Pt4Si5 (I4/mmm)
functional: optPBE-vdW
remark: doubtful: it includes the strain energy of another functional's geometry
ΔE_f: 0.09 eV per atom

Pd8CuAgIn6 (I4/mmm)
functional: SevenNet-l3i5 (machine-learned potential)
ΔE_f: -0.44 eV per atom

Ta3Tl2S6 (R32)
functional: AM05
remark: doubtful: it includes the strain energy of another functional's geometry
ΔE_f: -1.05 eV per atom

ordered In0.6Ga0.4As (C2)
functional: GGA-PBEsol
ΔE_f: -0.24 eV per atom

SiC2O4 (C2/c)
functional: rev-vdW-DF2
ΔE_f: -1.20 eV per atom

SnSTe (I212121)
functional: GGA-PBEsol
ΔE_f: -0.17 eV per atom

InB2P2Sb (P3m1)
functional: vdW-DF3-opt1
ΔE_f: 0.23 eV per atom

PtSnS4 (P2/m)
functional: SCAN
remark: doubtful: it includes the strain energy of another functional's geometry
ΔE_f: -0.52 eV per atom

ordered Zn0.75Hg0.25Se0.5Te0.5 (Amm2)
functional: r²SCAN
ΔE_f: -0.54 eV per atom

NbSeS (P-3m1), P-3m1 order with 12% unlike pairs
functional: DFT-LDA
remark: doubtful: it includes the strain energy of another functional's geometry
ΔE_f: -1.03 eV per atom

SnHf4S9Te (P3m1)
functional: HSE06+D3(BJ)
remark: doubtful: it includes the strain energy of another functional's geometry
ΔE_f: -1.51 eV per atom

La2FeRhGe4 (Amm2)
functional: r²SCAN
ΔE_f: -0.69 eV per atom

TiMgO3 (R-3c)
functional: SevenNet-l3i5 (machine-learned potential)
ΔE_f: -2.84 eV per atom
measured: TiMgO3 (geikielite, R-3): formation enthalpy -1572.6 kJ/mol (298.15 K)

TiAg2Te3 (Cmc21)
functional: r²SCAN
remark: doubtful: it includes the strain energy of another functional's geometry
ΔE_f: -0.35 eV per atom

HgAuSc (P4/mmm)
functional: HSE
remark: doubtful: it includes the strain energy of another functional's geometry
ΔE_f: -0.57 eV per atom

K3AlF6 (Fm-3m), started as Fm-3m
functional: HSE
ΔE_f: -3.29 eV per atom
measured: K3AlF6 (I41/a): formation enthalpy -795 kcal/mol, or -3.45 eV/atom (298 K)